Relaxed structures from a DFT study of O on Si's site at the Frank partial of interstitial type in Si (Fd-3m)

They can include metastable forms and reference structures, such as a clean host or a free molecule. Learned potentials proposed many of the starting structures, and made any amorphous part.

The defect in the dipole's cell (OSi623, charge -1, net moment 1 μB), relaxed in r2SCAN:
624
Lattice="20.0514 -20.3168 -0.0005 20.2121 20.3168 -0.0013 0 0 15.3992" pbc="T T T"
Si 25.354 -12.4 0.016
Si 25.372 -10.059 0.049
Si 18.651 -9.761 0.017
Si 14.12 -9.161 0.005
Si 20.9 -9.011 0.034
Si 14.141 -6.769 0.041
Si 27.845 2.915 0.044
Si 25.557 6.817 0.022
Si 18.8 9.02 0.034
Si 21.047 9.774 0.012
Si 14.335 12.395 0.025
Si 27.656 -9.536 0.09
Si 27.658 -7.156 0.097
Si 20.929 -6.659 0.069
Si 29.94 -6.655 0.083
Si 23.208 -5.971 0.086
Si 16.377 -5.898 0.063
Si 29.962 -4.29 0.107
Si 23.255 -3.593 0.12
Si 16.393 -3.518 0.111
Si 25.535 -2.869 0.131
Si 11.805 -2.811 0.117
Si 18.673 -2.737 0.117
Si 21.044 2.753 0.109
Si 23.321 3.538 0.098
Si 16.459 3.6 0.128
Si 23.33 5.92 0.05
Si 16.5 5.976 0.091
Si 9.779 6.554 0.125
Si 18.779 6.668 0.068
Si 12.046 7.129 0.11
Si 12.043 9.507 0.093
Si 14.325 10.05 0.055
Si 18.72 -0.364 0.176
Si 25.406 -0.439 0.176
Si 20.994 0.38 0.17
Si 14.171 2.889 0.159
Si 9.758 4.158 0.171
Si 14.182 0.469 0.272
Si 11.919 -0.297 0.423
Si 27.571 0.465 0.381
Si 8.291 -1.336 1.474
Si 6.003 -1.134 1.602
Si 31.238 1.308 1.623
Si 5.945 1.127 1.659
Si 33.548 1.142 1.693
Si 3.833 1.955 1.748
Si 22.067 18.352 1.742
Si 19.725 -19.147 1.767
Si 6.383 -4.76 1.843
Si 8.503 -3.63 1.841
Si 35.738 -1.93 1.799
Si 33.599 -1.118 1.773
Si 37.788 1.977 1.758
Si 31.163 3.642 1.841
Si 33.287 4.779 1.847
Si 22.122 16.011 1.84
Si 19.917 19.159 1.769
Si 24.113 -16.063 1.873
Si 17.551 -15.997 1.851
Si 19.747 -15.205 1.864
Si 26.441 -13.256 1.941
Si 13.074 -13.208 1.873
Si 19.752 -12.873 1.902
Si 15.259 -12.232 1.893
Si 21.987 -12.145 1.919
Si 15.276 -9.873 1.927
Si 10.812 -9.563 1.892
Si 17.506 -9.017 1.946
Si 10.859 -7.186 1.887
Si 33.319 -4.734 1.915
Si 35.609 -4.242 1.883
O 28.007 0.201 1.944
Si 6.358 4.736 1.898
Si 26.713 6.087 1.949
Si 28.842 7.236 1.885
Si 22.197 9.035 1.94
Si 28.887 9.61 1.887
Si 24.423 9.899 1.92
Si 17.703 12.154 1.922
Si 24.429 12.255 1.887
Si 19.936 12.886 1.898
Si 26.613 13.232 1.866
Si 19.928 15.218 1.861
Si 28.742 -10.449 2.022
Si 22.015 -9.809 1.956
Si 24.292 -9.185 1.976
Si 31.004 -7.523 2.034
Si 24.322 -6.82 2.004
Si 17.529 -6.654 1.984
Si 26.607 -6.201 2.022
Si 12.984 -6.028 1.969
Si 19.793 -5.878 1.999
Si 26.658 -3.781 2.041
Si 12.975 -3.592 2.032
Si 19.833 -3.514 2.037
Si 15.238 -2.736 2.043
Si 24.491 2.753 2.021
Si 19.895 3.529 2.034
Si 26.736 3.67 2.003
Si 19.923 5.893 1.996
Si 13.112 6.197 2.04
Si 22.184 6.673 1.976
Si 15.392 6.822 2.013
Si 8.694 7.489 2.034
Si 15.412 9.185 1.982
Si 17.686 9.818 1.957
Si 10.961 10.421 2.023
Si 13.248 13.254 1.952
Si 28.987 -3.451 2.068
Si 22.124 -2.781 2.051
Si 22.148 -0.402 2.102
Si 17.585 0.421 2.113
Si 17.606 2.797 2.056
Si 10.793 3.152 2.132
Si 13.074 3.792 2.075
Si 15.316 -0.341 2.17
Si 24.418 0.346 2.153
Si 10.877 0.715 2.425
Si 8.821 -0.067 3.336
Si 5.021 -1.922 3.549
Si 30.591 0.193 3.583
Si 28.169 0.412 3.633
Si 7.146 1.596 3.579
Si 34.615 1.936 3.594
Si 20.742 -18.343 3.694
Si 32.315 -1.544 3.674
Si 2.864 -1.156 3.656
Si 36.807 -1.142 3.691
Si 2.83 1.156 3.672
Si 36.775 1.172 3.67
Si 18.897 18.357 3.695
Si 20.823 -16.001 3.783
Si 23.041 -15.265 3.801
Si 16.452 -15.229 3.778
Si 23.076 -12.952 3.841
Si 16.428 -12.906 3.814
Si 18.642 -12.097 3.83
Si 11.962 -10.217 3.819
Si 9.71 -6.534 3.804
Si 5.177 -4.21 3.758
Si 9.729 -4.144 3.788
Si 32.237 -3.868 3.841
Si 7.442 3.88 3.82
Si 29.991 4.226 3.79
Si 34.493 4.231 3.767
Si 30 6.598 3.803
Si 32.132 7.74 3.802
Si 25.582 9.192 3.849
Si 27.743 10.261 3.816
Si 21.049 12.115 3.826
Si 27.786 12.624 3.796
Si 23.26 12.927 3.808
Si 16.611 12.959 3.844
Si 23.22 15.248 3.77
Si 16.633 15.274 3.807
Si 18.848 16.013 3.781
Si 25.356 -12.397 3.866
Si 25.374 -10.054 3.901
Si 18.656 -9.755 3.867
Si 27.658 -9.526 3.942
Si 14.124 -9.157 3.855
Si 20.907 -9.004 3.884
Si 14.143 -6.766 3.891
Si 20.944 -6.65 3.918
Si 23.228 -5.959 3.932
Si 16.38 -5.895 3.912
Si 27.961 2.891 3.901
Si 23.34 3.531 3.942
Si 23.339 5.914 3.901
Si 16.5 5.977 3.941
Si 18.779 6.668 3.918
Si 25.57 6.801 3.884
Si 18.8 9.02 3.884
Si 12.042 9.509 3.948
Si 21.048 9.774 3.862
Si 14.323 10.051 3.905
Si 14.334 12.395 3.875
Si 27.658 -7.144 3.954
Si 29.931 -6.612 3.99
Si 23.301 -3.578 3.96
Si 16.398 -3.516 3.96
Si 25.603 -2.865 3.978
Si 11.804 -2.812 3.967
Si 18.679 -2.736 3.965
Si 18.735 -0.364 4.029
Si 25.788 -0.447 3.988
Si 21.018 0.377 4.021
Si 21.058 2.751 3.958
Si 14.171 2.889 4.009
Si 16.459 3.601 3.978
Si 9.756 4.159 4.022
Si 9.778 6.555 3.975
Si 12.044 7.13 3.962
Si 29.946 -4.233 4.055
Si 14.182 0.469 4.122
Si 11.918 -0.297 4.274
Si 8.289 -1.336 5.324
Si 6 -1.133 5.452
Si 33.662 -1.115 5.533
Si 5.942 1.128 5.509
Si 33.69 1.149 5.524
Si 31.424 1.402 5.45
Si 19.725 -19.145 5.615
Si 35.783 -1.941 5.604
Si 3.831 1.956 5.597
Si 37.788 1.979 5.605
Si 22.066 18.355 5.59
Si 19.916 19.16 5.613
Si 24.112 -16.062 5.723
Si 17.55 -15.995 5.698
Si 19.746 -15.204 5.712
Si 13.087 -13.192 5.727
Si 15.269 -12.222 5.745
Si 10.813 -9.566 5.744
Si 10.86 -7.188 5.739
Si 6.383 -4.76 5.692
Si 35.616 -4.246 5.731
Si 8.503 -3.63 5.69
Si 31.19 3.697 5.711
Si 6.358 4.737 5.748
Si 33.309 4.803 5.707
Si 28.846 7.228 5.74
Si 28.889 9.605 5.742
Si 24.43 12.255 5.736
Si 19.935 12.887 5.747
Si 26.613 13.232 5.716
Si 19.928 15.218 5.709
Si 22.121 16.014 5.688
Si 26.441 -13.255 5.791
Si 19.752 -12.872 5.751
Si 21.988 -12.144 5.769
Si 15.282 -9.865 5.777
Si 22.016 -9.808 5.806
Si 24.291 -9.18 5.827
Si 17.511 -9.011 5.795
Si 17.536 -6.649 5.832
Si 12.984 -6.029 5.819
Si 19.802 -5.873 5.845
Si 33.324 -4.731 5.763
Si 26.775 3.601 5.842
Si 19.925 5.892 5.843
Si 26.736 6.044 5.803
Si 22.187 6.67 5.822
Si 22.198 9.034 5.788
Si 15.411 9.186 5.831
Si 17.685 9.819 5.805
Si 24.424 9.898 5.77
Si 17.702 12.155 5.77
Si 13.251 13.257 5.799
Si 28.742 -10.446 5.872
Si 31.009 -7.528 5.898
Si 24.323 -6.816 5.857
Si 26.602 -6.195 5.882
Si 26.661 -3.787 5.909
Si 12.975 -3.593 5.881
Si 19.848 -3.507 5.879
Si 22.147 -2.779 5.885
Si 15.239 -2.737 5.891
Si 22.246 -0.402 5.908
Si 24.57 0.343 5.912
Si 24.521 2.744 5.859
Si 17.609 2.796 5.902
Si 19.9 3.528 5.878
Si 13.073 3.792 5.924
Si 13.111 6.198 5.89
Si 15.391 6.822 5.862
Si 8.693 7.491 5.885
Si 10.963 10.418 5.882
Si 28.93 -3.13 5.993
Si 15.318 -0.343 6.017
Si 17.588 0.42 5.957
Si 10.792 3.152 5.981
Si 28.823 -0.671 6.193
Si 10.873 0.714 6.274
Si 8.817 -0.067 7.187
Si 30.826 0.065 7.266
Si 5.019 -1.92 7.399
Si 7.141 1.596 7.43
Si 20.739 -18.343 7.546
Si 32.525 -1.572 7.492
Si 2.862 -1.156 7.506
Si 36.804 -1.145 7.529
Si 2.827 1.157 7.523
Si 36.805 1.17 7.534
Si 34.657 1.941 7.461
Si 18.896 18.357 7.54
Si 20.823 -16.001 7.633
Si 16.462 -15.225 7.631
Si 5.176 -4.209 7.607
Si 9.728 -4.144 7.638
Si 34.507 4.235 7.622
Si 27.784 12.624 7.646
Si 23.219 15.251 7.617
Si 18.852 16.014 7.631
Si 23.041 -15.264 7.651
Si 23.077 -12.95 7.691
Si 16.433 -12.903 7.666
Si 25.357 -12.394 7.716
Si 18.645 -12.097 7.68
Si 11.96 -10.225 7.671
Si 18.656 -9.755 7.717
Si 14.122 -9.16 7.705
Si 20.904 -9.006 7.734
Si 14.144 -6.768 7.74
Si 9.71 -6.534 7.653
Si 32.248 -3.867 7.687
Si 7.441 3.879 7.67
Si 29.964 4.187 7.652
Si 23.343 5.908 7.745
Si 29.988 6.573 7.661
Si 25.575 6.79 7.723
Si 32.125 7.729 7.655
Si 18.8 9.02 7.731
Si 25.584 9.185 7.694
Si 21.047 9.775 7.708
Si 27.742 10.261 7.666
Si 21.049 12.116 7.673
Si 14.335 12.397 7.723
Si 23.259 12.931 7.654
Si 16.613 12.959 7.694
Si 16.638 15.274 7.657
Si 25.377 -10.05 7.75
Si 27.662 -9.522 7.793
Si 27.664 -7.139 7.805
Si 20.937 -6.654 7.769
Si 29.93 -6.566 7.828
Si 23.216 -5.965 7.784
Si 16.381 -5.895 7.76
Si 23.272 -3.588 7.817
Si 16.401 -3.515 7.806
Si 25.559 -2.877 7.838
Si 11.804 -2.812 7.816
Si 18.685 -2.735 7.807
Si 21.056 0.375 7.832
Si 21.064 2.749 7.799
Si 27.915 2.813 7.8
Si 23.346 3.523 7.778
Si 16.458 3.6 7.823
Si 16.5 5.976 7.788
Si 9.778 6.555 7.825
Si 18.778 6.669 7.763
Si 12.045 7.128 7.814
Si 12.043 9.506 7.801
Si 14.324 10.052 7.755
Si 29.939 -4.17 7.87
Si 25.581 -0.452 7.938
Si 18.759 -0.364 7.856
Si 14.171 2.886 7.855
Si 9.756 4.159 7.871
Si 14.179 0.467 7.966
Si 11.916 -0.298 8.121
Si 27.848 0.281 8.111
Si 8.284 -1.336 9.175
Si 31.374 1.341 9.236
Si 5.995 -1.133 9.304
Si 33.73 -1.111 9.415
Si 5.938 1.127 9.361
Si 33.662 1.151 9.357
Si 22.063 18.355 9.44
Si 19.733 -19.146 9.474
Si 6.381 -4.757 9.541
Si 8.502 -3.629 9.54
Si 35.835 -1.944 9.473
Si 3.825 1.954 9.451
Si 37.8 1.978 9.469
Si 22.124 16.014 9.538
Si 19.912 19.159 9.464
Si 24.111 -16.063 9.573
Si 17.555 -15.995 9.551
Si 19.749 -15.204 9.564
Si 26.441 -13.255 9.64
Si 13.081 -13.206 9.576
Si 19.753 -12.872 9.602
Si 15.264 -12.23 9.594
Si 21.988 -12.144 9.619
Si 15.277 -9.872 9.627
Si 10.812 -9.567 9.594
Si 17.506 -9.016 9.645
Si 10.86 -7.189 9.588
Si 33.326 -4.734 9.609
Si 35.62 -4.246 9.581
Si 31.185 3.649 9.55
Si 6.357 4.737 9.598
Si 33.303 4.784 9.555
Si 28.84 7.226 9.592
Si 22.196 9.035 9.633
Si 28.887 9.603 9.592
Si 24.42 9.902 9.61
Si 17.706 12.153 9.619
Si 24.427 12.258 9.581
Si 19.937 12.887 9.596
Si 26.611 13.235 9.564
Si 13.253 13.256 9.649
Si 19.931 15.218 9.559
Si 28.743 -10.446 9.721
Si 22.015 -9.809 9.656
Si 24.29 -9.181 9.677
Si 31.004 -7.504 9.736
Si 24.317 -6.817 9.708
Si 17.528 -6.654 9.682
Si 26.597 -6.198 9.731
Si 12.984 -6.029 9.668
Si 19.791 -5.88 9.696
Si 12.976 -3.593 9.729
Si 19.829 -3.515 9.732
Si 22.118 -2.785 9.742
Si 15.24 -2.737 9.738
Si 17.606 2.796 9.746
Si 24.482 2.751 9.722
Si 19.894 3.527 9.718
Si 26.742 3.608 9.708
Si 19.922 5.892 9.688
Si 26.723 6.051 9.657
Si 13.114 6.19 9.736
Si 22.183 6.672 9.662
Si 15.392 6.82 9.71
Si 8.694 7.491 9.734
Si 15.414 9.184 9.679
Si 17.687 9.817 9.654
Si 10.96 10.432 9.725
Si 26.637 -3.789 9.761
Si 28.913 -3.144 9.833
Si 22.148 -0.407 9.791
Si 17.59 0.419 9.787
Si 24.416 0.353 9.824
Si 10.793 3.15 9.83
Si 13.075 3.787 9.772
Si 15.319 -0.343 9.856
Si 10.875 0.713 10.123
Si 28.811 -0.701 10.166
Si 8.82 -0.067 11.035
Si 30.846 0.079 11.11
Si 5.011 -1.92 11.252
Si 32.523 -1.583 11.332
Si 7.144 1.595 11.277
Si 34.623 1.935 11.31
Si 20.736 -18.346 11.408
Si 2.851 -1.157 11.362
Si 36.824 -1.143 11.401
Si 2.825 1.155 11.38
Si 36.781 1.171 11.383
Si 18.91 18.357 11.403
Si 20.823 -16.003 11.485
Si 23.041 -15.265 11.501
Si 16.459 -15.23 11.482
Si 23.076 -12.952 11.541
Si 16.429 -12.908 11.516
Si 18.642 -12.1 11.53
Si 11.958 -10.228 11.519
Si 9.71 -6.532 11.501
Si 5.176 -4.208 11.458
Si 9.729 -4.143 11.487
Si 32.245 -3.875 11.532
Si 7.442 3.879 11.518
Si 29.964 4.17 11.494
Si 34.503 4.23 11.474
Si 29.989 6.563 11.506
Si 32.123 7.724 11.502
Si 25.575 9.201 11.537
Si 27.739 10.265 11.513
Si 21.048 12.115 11.524
Si 27.784 12.627 11.493
Si 23.259 12.929 11.504
Si 16.617 12.956 11.542
Si 16.643 15.27 11.505
Si 23.219 15.25 11.469
Si 18.855 16.013 11.481
Si 25.356 -12.396 11.566
Si 25.375 -10.052 11.6
Si 18.652 -9.759 11.567
Si 27.66 -9.525 11.642
Si 14.12 -9.163 11.554
Si 20.901 -9.01 11.583
Si 14.14 -6.771 11.59
Si 20.929 -6.659 11.619
Si 23.208 -5.97 11.635
Si 16.375 -5.899 11.611
Si 23.308 3.542 11.629
Si 23.326 5.923 11.594
Si 16.501 5.975 11.638
Si 18.779 6.667 11.613
Si 25.554 6.814 11.563
Si 18.8 9.019 11.581
Si 12.047 9.496 11.634
Si 21.047 9.773 11.558
Si 14.327 10.047 11.602
Si 14.341 12.391 11.569
Si 27.659 -7.142 11.653
Si 29.923 -6.563 11.673
Si 29.932 -4.159 11.728
Si 23.253 -3.593 11.669
Si 16.391 -3.519 11.658
Si 25.537 -2.883 11.692
Si 11.806 -2.812 11.665
Si 18.669 -2.739 11.661
Si 18.707 -0.366 11.713
Si 20.973 0.38 11.694
Si 21.035 2.753 11.65
Si 27.89 2.834 11.659
Si 14.173 2.887 11.706
Si 16.46 3.599 11.673
Si 9.757 4.157 11.72
Si 9.779 6.552 11.673
Si 12.047 7.121 11.656
Si 25.519 -0.457 11.792
Si 14.187 0.467 11.814
Si 11.922 -0.297 11.969
Si 27.772 0.309 12.027
Si 8.289 -1.336 13.022
Si 31.342 1.334 13.118
Si 6 -1.133 13.151
Si 5.946 1.127 13.21
Si 33.635 1.145 13.216
Si 19.71 -19.147 13.33
Si 35.813 -1.943 13.325
Si 33.7 -1.118 13.277
Si 3.834 1.954 13.299
Si 37.768 1.973 13.328
Si 22.057 18.354 13.302
Si 19.904 19.158 13.334
Si 24.112 -16.063 13.423
Si 17.55 -15.999 13.403
Si 19.746 -15.207 13.414
Si 13.078 -13.208 13.425
Si 15.261 -12.232 13.444
Si 10.811 -9.566 13.441
Si 10.859 -7.188 13.436
Si 6.382 -4.758 13.391
Si 35.624 -4.249 13.427
Si 8.503 -3.629 13.389
Si 31.179 3.648 13.4
Si 6.358 4.735 13.447
Si 33.299 4.781 13.406
Si 28.838 7.229 13.433
Si 28.886 9.606 13.436
Si 24.427 12.259 13.432
Si 19.936 12.886 13.448
Si 26.611 13.235 13.414
Si 19.928 15.218 13.412
Si 22.122 16.012 13.391
Si 26.44 -13.257 13.489
Si 19.75 -12.876 13.451
Si 21.985 -12.148 13.469
Si 15.275 -9.874 13.477
Si 22.011 -9.812 13.506
Si 24.287 -9.186 13.526
Si 17.504 -9.019 13.495
Si 17.525 -6.657 13.532
Si 12.983 -6.029 13.518
Si 19.787 -5.883 13.547
Si 33.335 -4.743 13.451
Si 26.694 3.669 13.528
Si 19.919 5.894 13.543
Si 26.703 6.09 13.489
Si 22.179 6.674 13.521
Si 22.195 9.037 13.487
Si 15.413 9.184 13.53
Si 17.687 9.817 13.506
Si 24.419 9.904 13.463
Si 17.703 12.154 13.472
Si 13.258 13.247 13.492
Si 28.743 -10.452 13.568
Si 31.017 -7.548 13.552
Si 24.311 -6.823 13.557
Si 26.591 -6.207 13.58
Si 26.623 -3.799 13.609
Si 12.974 -3.593 13.581
Si 19.82 -3.519 13.584
Si 22.106 -2.787 13.595
Si 15.237 -2.738 13.592
Si 22.088 -0.408 13.625
Si 24.327 0.37 13.64
Si 17.602 2.797 13.603
Si 24.45 2.768 13.56
Si 19.889 3.53 13.579
Si 13.076 3.79 13.623
Si 13.114 6.195 13.587
Si 15.393 6.82 13.561
Si 8.694 7.487 13.583
Si 10.966 10.404 13.557
Si 28.896 -3.156 13.698
Si 15.312 -0.343 13.716
Si 17.578 0.42 13.656
Si 10.794 3.15 13.68
Si 10.879 0.713 13.972
Si 28.76 -0.707 14.09
Si 8.823 -0.068 14.884
Si 30.799 0.071 14.997
Si 5.022 -1.922 15.1
Si 7.148 1.595 15.128
Si 20.742 -18.345 15.247
Si 32.482 -1.592 15.191
Si 2.866 -1.157 15.209
Si 2.83 1.155 15.223
Si 36.742 1.168 15.244
Si 34.571 1.921 15.188
Si 20.823 -16.003 15.334
Si 16.454 -15.234 15.331
Si 5.177 -4.21 15.308
Si 9.729 -4.143 15.337
Si 36.774 -1.146 15.271
Si 29.955 4.19 15.333
Si 34.496 4.223 15.324
Si 32.122 7.73 15.349
Si 27.784 12.627 15.343
Si 23.22 15.248 15.319
Si 18.848 16.014 15.334
Si 18.874 18.359 15.265
Si 23.041 -15.266 15.351
Si 23.074 -12.953 15.391
Si 16.425 -12.911 15.366
Si 18.639 -12.102 15.38
Si 11.958 -10.224 15.368
Si 9.71 -6.532 15.351
Si 32.253 -3.896 15.371
Si 7.443 3.879 15.369
Si 29.987 6.576 15.35
Si 25.576 9.203 15.391
Si 27.74 10.265 15.362
Si 21.049 12.115 15.376
Si 23.261 12.927 15.357
Si 16.611 12.959 15.396
Si 16.634 15.275 15.361
